Simulation summary

Cd5HgS4Se2 (P-3m1) was studied in HISS (remark: doubtful), where its calculated Eg (direct) equals 0.794 eV. CsKLi₂Se₂ (P4mm, No. 99) was studied in LDA, where its me* equals 0.27 m_0. Nb₃Ru₄Al (I4/mmm, No. 139) was studied in optB88-vdW, where its DOS within ~0.2 eV of EF equals 0.791 states/eV per atom. CaGaAlS₄ (P4/nbm, No. 125) was studied in CAM-B3LYP, where its B0 equals 41 GPa.